Computed values

gaseous ZnEt2(SMe2) (name: (dimethyl sulfide)diethylzinc) was studied in binary-encounter-Bethe (BEB) theory on G0W0 levels//ωB97X-D3(BJ) (remark: not checked against measurements), where its incident electron energy at maximum ionization cross section equals 74 eV. Within r2SCAN, W interstitial in a-GeSe (total charge +1, sample mean over the set of cells) (remark: not checked against measurements; a learned potential made the glass; charge or spin leaves the guest in some cells; a saddle is unconfirmed; a lower path may be missing) is found to have an overall barrier to travel 10 Å from the most stable position of 4.18 eV. Within B2GP-PLYP-D3(BJ)//ωB97X-D3(BJ), the gas-phase dissociative ionization e⁻ + MgCp(NHtBu) → Mg(NHtBu)⁺ (rearranged) + Cp + 2 e⁻ (remark: not checked against measurements) is found to have a 0 K thermochemical threshold energy of 10.24 eV. Rhodium substituting for gallium in zinc-blende GaAs (space group F-43m) (charge +2, atom: As with 1 Rh at 2.37 Å and 3 Ga at 2.52 Å, 2.4 Å from the defect) was studied in HSE06 ΔSCF on r2SCAN geometries (remark: such values missed their lab check; one k-point can split like atoms by about 0.3 eV; less sure, as charge may have moved towards the hole), where its binding-energy shift of the As 3d photoemission peak from its position in the defect-free material equals 0.75 eV. A surface Zn atom (bonded to 3 O, and to F of the adsorbate; 2.6 Å below the adsorbate-free surface's top heavy atom) beside reacted HF (split into F (on Zn) and H (on O)) on fluorinated wurtzite ZnO(10-10) with 11.9 F per nm² (adsorption density 0.75 nm⁻²) was studied in r2SCAN ΔSCF on r2SCAN+rVV10 geometries (remark: its lab check passed, but had no case like this; the surface is metastable, as it has a lower form; its calibration, in a metal, may not carry over; other products may be lower), where its binding energy Eb of the zinc 2p3/2 level with respect to the vacuum level of the surface without adsorbates (calibrated to one measured line) equals 1027.99 eV. a V_S–2H complex near the a-HfO2/monolayer MoS2 interface (d = 1.5 Å from interface 1 into ML MoS2) was studied in TASK (remark: one site in one model; one charge is only metastable; the passivant doesn't stay bonded at the defect; its depth differs with its charge; the same calculation in HSE06 missed its lab check), where its trap level Et(+3/+2) measured from EV of the MoS2 monolayer equals -0.02 eV. Within HSE06, the complex formed by sulfur substituting for nitrogen and a missing gallium atom in wurtzite GaN (space group P6_3mc) (M_tot = 3 μ_B at q = +1, M_tot = 2 μ_B at q = 0, metastable state at q = 0) (remark: the spin is unsure; the carrier changes its orbital on the way; such barriers missed their lab check, and real ones can be far lower) is found to have a Marcus barrier for electron capture in charge state +1 of 0.92 eV, an Eb,p (classical, CC diagram, q = 0 before capture) of 0.15 eV and a Marcus-theory energy barrier to hole capture, initial charge 0 of 0.14 eV. Within r2SCAN on HSE06 geometries, the complex formed by fluorine substituting for oxygen and zirconium substituting for aluminum in alpha-Al2O3 (space group R-3c) (charge -1, spin 1/2, about C1 symmetry, nucleus: Zr with 5 O at 2.06 to 2.37 Å and 1 F at 2.11 Å, part of the defect and with the most spin) (remark: hardly checked against measurements for such a metal; much of the isotropic part may be the PAW potential's error; the isotropic part is numerically unsure by about 3 MHz; the orbital term is left out, and may be large; the isotropic part lacks core polarization; in a test radical the isotropic part was over 25% off the all-electron value) is found to have an a_iso(⁹¹Zr) of 14.3 MHz. Within r2SCAN ΔSCF, Na on Ca's site next to interstitial H in CaF2 (space group Fm-3m) (charge 0, atom: Na with 1 H at 2.18 Å and 8 F at 2.20 to 2.55 Å, part of the defect) (remark: such values missed their lab check, which had only other elements) is found to have a ΔEB(Na 1s) relative to Na_Ca (q = -1) of 0.70 eV, a Na 1s initial-state CLS vs. Na_Ca (q = -1) of 0.79 eV and a final-state relaxation contribution to the Na 1s BE shift (reference: Na on the Ca sublattice at charge -1) of -0.09 eV. Within PBEsol on rescaled r2SCAN geometries, a free-standing (111) slab, 0.76 nm thick, of CoSi (space group P2_13) (N-covered top face (3 atoms per nm², ordered), Co termination cut 0.71 Å above the next Si layer, opposite face unlike it, 12 atomic planes, current along [10-1] at 300 K) (remark: not checked against measurements; functionals differ widely on its moments) is found to have a ballistic conductance per unit width for a Fermi level shift of -0.2 eV of 2.46 G₀/nm, a ballistic conductance per unit width for a Fermi level shift of -0.1 eV of 2.58 G₀/nm, a ballistic conductance per unit width for a Fermi level shift of +0.1 eV of 2.36 G₀/nm and a ballistic conductance per unit width for a Fermi level shift of +0.2 eV of 2.05 G₀/nm. Within r2SCAN on r2SCAN+rVV10 geometries, a free-standing (010) film of 5 cation layers cut from antipolar orthorhombic (Pbca) HfO2 (indexed on a 10.0 × 5.2 × 5.0 Å cell, bare) (remark: not checked against measurements; it may have no barrier to the lower form; only metastable) is found to have a surface energy per unit area (mean of both faces) of 1.96 J/m2, a ΔE_tot w.r.t. the bulk P21/c phase of 658.2 meV per cation and an absolute vacuum-level difference between the two surfaces of 0.00 eV. La on Si's site in a stack of amorphous HfO2 and amorphous SiO2 between TiN(001) electrodes with 1.7 more O per nm² (9.6 Å from the electrode's outer plane at interface 2 (with the amorphous SiO2) and 1.2 Å from the boundary between the oxides, in the amorphous SiO2, at a site bonded to 4 O, 8.6×10¹³ per cm²) was studied in LAK (remark: one site in one model; the defect moves or rebonds away from this site; includes a wider rearrangement of the stack; a lone defect's would differ; not checked against measurements), where its formation energy at the electrode's Fermi level (against double hcp La and Si) equals -2.46 eV. a short-circuited TiN(111)/Hf0.5Zr0.5O2(001)/TiN(111) capacitor with a polar Pca2_1 film and Ti-terminated electrodes (8 cation planes thick, ordered alloy, rock-salt TiN strained to fit the film, single domain, polarization counted from cubic fluorite, with Ga in place of all the outermost cations and 1/2 O removed for each outermost cation at its top interface, at the bottom electrode) was studied in PBEsol with a finer k-mesh on r2SCAN+rVV10 geometries (remark: the same calculation in r2SCAN+rVV10 missed its lab check; an interface reacted; includes any change in the interface's bonding), where its change in electron Schottky barrier height on polarization reversal (P away from minus toward the electrode) equals 0.54 eV. Within r2SCAN, an O atom (bonded to 2 In and 2 Zn; 2.84 Å from the defect) at two interstitial H from a split H2 (charge 0; as one H on metal and a hydroxyl; the metals nearest to either H are Zn at 1.6 Å, Zn at 2.4 Å, Zn at 2.5 Å, In at 2.6 Å and In at 2.7 Å) in amorphous In-Zn oxide (In:Zn = 1:5) (remark: such values missed their lab check; a learned potential made the glass; includes a lasting rearrangement of the glass) is found to have a ¹⁷O quadrupolar coupling constant C_Q of 3.90 MHz and an asymmetry parameter of the nuclear quadrupole interaction of 0.80. Within RPBE//rev-vdW-DF2, the reaction Zn(C2H5)2* → Zn(C2H5)* + C2H5* on Ir(111) precovered with 2.5 Me-amd per nm² (1.61 nm² cell, Me-amd: N,N'-dimethylacetamidinate) (remark: the saddle is mainly another motion than the bond's breaking; the clean surface's cell may differ in width) is found to have a coverage-induced shift of the transition-state energy from its clean-surface value, both relative to the gas phase of 1.05 eV. one H sitting in an O vacancy of amorphous In-W oxide having In:W = 5:1 (average over sites) was studied in DD-PBE0 (remark: a learned potential made the glass; not checked against measurements; only 6 of 12 sites gave a value), where its energy of reaction per H for incorporation of H from H2 gas into the vacancy, q = +2 before and +1 after filling, EF at CBM (negative = exothermic) equals -0.92 eV.